Computed values

| compound | symmetry | system | functional | remark | result |
|---|---|---|---|---|---|
| indium gallium oxide (amorphous, 1 In per 1 Ga) | - | In atom (bonded to 6 O at 2.07 to 2.53 Å), pristine, quenched model 7 | LAK on r2SCAN geometries | such values missed their lab check, which had only other elements; a learned potential made the glass | quadrupole coupling C_Q of ¹¹⁵In 283 MHz |
| amorphous In-Ga-Zn oxide (In:Ga:Zn = 3:1:2) | - | In atom (bonded to 5 O and 1 H; to 6 O without the defect; 2.23 Å from the defect) at an O vacancy holding one H (charge -1; as H on metal; the missing O was bonded to 3 In and 1 Ga; nearest metals In at 2.0 Å, Ga at 2.1 Å, In at 2.2 Å, In at 2.2 Å and Zn at 3.3 Å) | LAK on r2SCAN geometries | such values missed their lab check, which had only other elements; a learned potential made the glass; it may ionize in a larger cell; metals trap two of the electrons, and in HSE06 such forms are almost never as stable as charge +1 | quadrupole coupling C_Q of ¹¹⁵In 200 MHz |
| sinoite (disilicon dinitride oxide) | - | pair made of a B dopant on a Si site and a P dopant on a Si site, charge +1, spin 1/2, about C1 symmetry, nucleus: P with 1 O at 1.56 Å and 3 N at 1.63 to 1.66 Å, part of the defect, 4.17 Å from the atom with the most spin | DD-PBE0 on HSE06 geometries | not fully relaxed | net spin on the atom (in its Voronoi cell) 0.001 electrons |
| zinc-blende GaP | F-43m | Mn on Ga's site, charge 0, spin 2, about C3v symmetry, nucleus: Mn with 4 P at 2.40 to 2.42 Å, part of the defect and with the most spin | DD-PBE0 on HSE06 geometries | transition-metal guests' couplings missed their lab check; the orbital term is left out, and may be large | isotropic ⁵⁵Mn hyperfine coupling a -64.9 MHz; axial ⁵⁵Mn hyperfine coupling b (A∥ = a + 2b) -8.56 MHz |
| reaction TiCpCl2* → TiCl2* + (Cp)* on Si/Ti-terminated C54-TiSi2(131) (axes a < b < c) | - | - | harmonic transition-state theory on rev-vdW-DF2 | this method missed its lab check on barriers; the barrier may be too low, as DFT didn't follow the whole path; a much lower path may exist; DFT didn't follow the whole path | log10 of the forward rate constant in s⁻¹ (200 °C) 0.4; log10 of the forward rate constant in s⁻¹ (300 °C) 2.6; log10 of the forward rate constant in s⁻¹ (400 °C) 4.2; log10 of the backward rate constant in s⁻¹ (300 °C, per site at unit coverages) 0.0 |
| interstitially incorporated Co in amorphous La2O3 | - | net charge +3, mean of per-cell minimum-energy sites | r²SCAN | this method missed its lab check; a learned potential made the glass; charge or spin leaves the guest in some cells; an electronic state is unsure | distance from Co to its nearest atom 1.77 Å |
| cerium-doped Zn2SnO4 (P4122) with Ce substituting on 3.12% of Zn sites (7.7×10²⁰ cm⁻³) | - | neutral dopant in a periodic supercell, site coordinated by 4 O, undoped r2SCAN lattice parameters, without SOC | TASK on r2SCAN geometries | not checked against measurements; the relaxation didn't fully converge | mean energy of the second-lowest majority-spin Ce f level in the conduction band (above the valence band edge) 4.64 eV; bottom of the second-lowest majority-spin Ce f level in the conduction band (above the valence band edge) 4.37 eV; top of the second-lowest majority-spin Ce f level in the conduction band (above the valence band edge) 4.88 eV; filling of the second-lowest majority-spin Ce f level in the conduction band 0.0 %; share on Ce of the second-lowest majority-spin Ce f level in the conduction band 89 % |
| gallium zinc oxide (amorphous, 2 Ga per 1 Zn) | - | O atom (neighbours Ga at 1.87 Å (which has 5 O), Zn at 1.89 Å (4 O), Zn at 1.91 Å (4 O)), quenched sample no. 5, free of defects, convolved with a 1 eV broadening function, energies calibrated on the observed peak of ZnO | LAK with a full core hole on r2SCAN geometries | not checked against measurements; a learned potential made the glass | peak cross-section of the O K-edge absorption (1st of 5 peaks) 0.86 Mb; peak cross-section of the O K-edge absorption (2nd of 5 peaks) 0.89 Mb; peak cross-section of the O K-edge absorption (3rd of 5 peaks) 0.52 Mb; peak cross-section of the O K-edge absorption (4th of 5 peaks) 0.44 Mb; peak cross-section of the O K-edge absorption (5th of 5 peaks) 0.37 Mb |
| near-interface Al_Hf in an a-HfO2/a-InGaZn4O7 stack | - | 5-coordinated site (all O) in amorphous HfO2, 1.0 Å away from interface 1 | HSE | one site in one model; involves a charge at which the stack's own anions bond to each other; not converged with the cell's size; this method missed its lab check; includes rebonding | mass-weighted displacement ΔQ between the charge states (+1/-1) 19.4 amu^½ Å |
| amorphous InGaZnO_x (In/Ga/Zn molar ratio 3/2/1) | - | Ga atom (bonded to 5 O; 3.26 Å from the defect) at interstitial H (charge -1; as a hydroxyl; nearest metals Ga at 2.5 Å, Ga at 2.6 Å, Ga at 2.6 Å, In at 2.8 Å and In at 2.8 Å) | r²SCAN | such values missed their lab check; a learned potential made the glass; it may ionize in a larger cell; metals trap two of the electrons, and in HSE06 such forms are almost never as stable as charge +1; includes a lasting rearrangement of the glass | quadrupole coupling C_Q of ⁷¹Ga -23.4 MHz; field-gradient asymmetry η 0.73 |
| Mo(110) (clean surface) | - | C atom (bonded to 3 F, and to Mo of the surface) of intact adsorbed CF3, 0.89 nm⁻² coverage | r2SCAN+rVV10 | - | shortest bond length C-F 1.33 Å; longest bond length C-F 1.44 Å; bond length C-Mo (to the surface) 2.22 Å; height above the adsorbate-free surface's top heavy atom 2.1 Å |
| cubic diamond (carbon) | - | pair made of a substitutional S atom and a lattice vacancy, charge -1, spin 1/2, about D3d symmetry, nucleus: C with 4 C at 1.54 to 1.55 Å, 5.67 Å from the atom with the most spin, mean of 6 alike | HSE | - | principal ¹³C hyperfine value (smallest in size) 4.81 MHz; principal ¹³C hyperfine value (middle in size) 4.86 MHz; principal ¹³C hyperfine value (largest in size) 6.30 MHz; core-polarization part of the isotropic ¹³C hyperfine coupling -0.35 MHz |